DFT results

We ran LDA on r²SCAN+rVV10 geometries on Mn in place of Ti paired with a vacancy of O at the 180° domain wall on (100) in tetragonal PbTiO3 (with a and b clamped to SrTiO3, charge 0, defect at (0.5, 0.5, 0.5) and (0.5, 0.5, 0) of the non-polar parent's cell, one defect per 65 Å² of wall) (remark: not checked against measurements; the defect partly reverses its neighbours; the wall slides freely from some places; the wall is held partway through a step, so it depends on the defects' spacing) and found that its defect-to-DW binding energy (positive means attraction) is 0.132 eV.